Calculated properties

Q: What does r2SCAN give for GaZnPt$_{2}$Ba (No. 119)?
A: The interband ε2 (0.5 eV) is 33, the interband ε2 (0.75 eV) is 33, the interband ε2 (1 eV) is 30, the interband ε2 (1.25 eV) is 20, the interband ε2 (1.5 eV) is 16 and the interband ε2 (2 eV) is 13.

Task: estimate the r2SCAN result for the 193Ir Mössbauer spectrum of GaIr$_{5}$Mn$_{2}$B$_{2}$ (No. 127).
Answer: mean isomer shift against Ir metal -0.55 mm/s